Formula	System	Method	Remark	Result
amorphous SiO2 with 4.1 OH per nm²	band of the antisymmetric Si-O stretch of O bonded to two Si (one mode per cell) at the reacting site after the step O-H* + SiCl4 → O-SiCl3* + HCl, 1.5 nm² cell	r²SCAN+rVV10	not checked against measurements; one small patch, and a learned potential made the glass; the product may have lower forms	absolute IR intensity A per cell (E-field perpendicular to the surface) 210 km/mol
InGaZnO4 in the amorphous phase	In atom (bonded to 5 O and 1 H; to 6 O without the defect; 2.18 Å from the defect) at an O vacancy holding one H (charge +1; as H on metal; the missing O was bonded to 2 In and 1 Ga; nearest metals Ga at 1.8 Å, In at 2.2 Å, In at 3.0 Å, Ga at 3.7 Å and Ga at 3.7 Å)	r2SCAN	such values missed their lab check, which had only other elements; a learned potential made the glass	¹¹⁵In NQCC (C_Q) -317 MHz; EFG tensor asymmetry 0.45